* amorphous InGaZnO4, In atom (neighbours O at 2.08, 2.12, 2.14 and 2.20 Å; nearest metal Ga at 3.01 Å; 5.13 Å from the defect) with the most spin in its sphere at an O vacancy holding one H (charge 0; as H on metal; the missing O was bonded to 2 Ga and 2 Zn; nearest metals Zn at 1.7 Å, Zn at 2.0 Å, Ga at 2.2 Å, Ga at 2.4 Å and Zn at 3.4 Å): r²SCAN (remark: not checked against measurements; a learned potential made the glass; this method's Ga and In couplings were 30 to 70% too small in two measured radicals; the isotropic part lacks core polarization; this form is never the stable one in HSE06) Fermi contact term for ¹¹⁵In 1331 MHz, principal value of A(¹¹⁵In) with the smallest magnitude 1253 MHz, principal value of A(¹¹⁵In) with the second-largest magnitude 1259 MHz, ¹¹⁵In hyperfine coupling tensor principal component (largest in magnitude) 1482 MHz
* amorphous In-Ga-Zn oxide (In:Ga:Zn = 2:3:1), In atom (neighbours O at 2.09, 2.12, 2.12, 2.18 and 2.47 Å; nearest metal Ga at 3.00 Å; 5.31 Å from the defect) at an O vacancy holding one H (charge 0; as H on metal; the missing O was bonded to 1 In and 2 Ga; nearest metals Ga at 1.7 Å, In at 2.2 Å, Ga at 2.4 Å, Ga at 3.4 Å and Ga at 3.8 Å): r²SCAN (remark: not checked against measurements; a learned potential made the glass; this method's Ga and In couplings were 30 to 70% too small in two measured radicals; the isotropic part lacks core polarization; this form is never the stable one in HSE06) Fermi contact term for ¹¹⁵In 814 MHz, principal value of A(¹¹⁵In) with the smallest magnitude 775 MHz, principal value of A(¹¹⁵In) with the second-largest magnitude 780 MHz, ¹¹⁵In hyperfine coupling tensor principal component (largest in magnitude) 888 MHz